Within PBEsol ΔSCF on r2SCAN+rVV10 geometries, a surface Mo atom (bonded to 10 Mo, and to W of the adsorbate; level with the adsorbate-free surface's top heavy atom; one of 2 alike) beside reacted WCl5 (split into ClW (on Mo) and 4 × Cl (on Mo)) on pristine Mo(110) (surface coverage 0.89 nm⁻²) (remark: its lab check passed, but had no case like this; other products may be lower) is found to have a core-level Mo 3d5/2 binding energy (from the Fermi level, calibrated to one measured line) of 227.47 eV and a core-level Mo 3d5/2 binding-energy shift (relative to the substrate's own line) of -0.43 eV.